First-principles data

Crystal	Space group	System	Theory	Remark	Result
Al7Sn	P4/mmm, tetragonal	-	WC	doubtful	density of states within about 0.2 eV of the Fermi level 0.389 states/eV per atom
PdAg7	Pmm2	-	DFT-PBE	-	density of states within about 0.2 eV of the Fermi level 0.288 states/eV per atom
NbS6Zr2	P-3m1, trigonal	at a pressure of 3 GPa	vdW-DF-cx	-	density of states within about 0.2 eV of the Fermi level 0.312 states/eV per atom
HfZrN2	C2/m	-1.2% uniaxial strain along [010]	DFT-PBE	-	density of states within about 0.2 eV of the Fermi level 0.312 states/eV per atom; energy relative to the unstrained cell 1.831 meV/atom; uniaxial stress, positive in tension -4.222 GPa
CuO3Sr2	Immm, orthorhombic	-	DFT-PBEsol	-	density of states within about 0.2 eV of the Fermi level 0.118 states/eV per atom
AlIn2NSb2	I-4m2, tetragonal	-	DFT-PBEsol	-	density of states within about 0.2 eV of the Fermi level 0.344 states/eV per atom
MoS4Zr	P-6m2, hexagonal	-2.4% biaxial strain parallel to (0001), zero out-of-plane strain	PBE+D3(BJ)	doubtful	density of states within about 0.2 eV of the Fermi level 0.151 states/eV per atom
ordered NiGe0.25Si0.75	R3, rhombohedral	+3% biaxial strain parallel to (10-10), zero out-of-plane strain	DFT (LDA)	-	density of states within about 0.2 eV of the Fermi level 0.403 states/eV per atom
AsBrNaY	P4/mmm, tetragonal	-2% isotropic strain within the (001) plane	DFT (LDA)	doubtful	density of states within about 0.2 eV of the Fermi level 0.036 states/eV per atom
ordered Co2Hf0.5Zr0.5Si2	C2/m, monoclinic	+1% isotropic strain within the (100) plane	DFT-PBE	-	density of states within about 0.2 eV of the Fermi level 0.587 states/eV per atom; energy relative to the unstrained cell 2.776 meV/atom; mean in-plane stress, positive in tension 3.093 GPa
Ag6AuPd	P4/mmm, tetragonal	-1.6% isotropic strain within the (001) plane	DFT-PBEsol	-	density of states within about 0.2 eV of the Fermi level 0.214 states/eV per atom; energy relative to the unstrained cell 3.227 meV/atom; mean in-plane stress, positive in tension -1.908 GPa
ordered Ga0.6Al0.4Sb0.8As0.2	R3m, rhombohedral	-	DFT (LDA)	doubtful	density of states within about 0.2 eV of the Fermi level 0.024 states/eV per atom